Computed values

| Compound | Symmetry | Theory | Mean distance from In to its 7 nearest neighbours [Å] | Mean distance from Tl to its 7 nearest neighbours [Å] |
|---|---|---|---|---|
| Ba$_{2}$Au$_{6}$Tl$_{3}$In$_{3}$ | Pm, #6 | r2SCAN | 3.004 | 3.050 |